Simulation summary

formula; functional; remark; Mo-O distance in the transition state (breaking bond) [Å]; magnitude of the transition state's imaginary frequency (rigid slab) [cm-1]; net Bader charge on the adsorbate in the transition state [e]; zero-point correction to the forward barrier [eV]
MoO(OH)Cl2* → MoOCl2* + OH* on Mo(321); rev-vdW-DF2; further bonds break past the saddle; 2.51; 190; -1.99; -0.03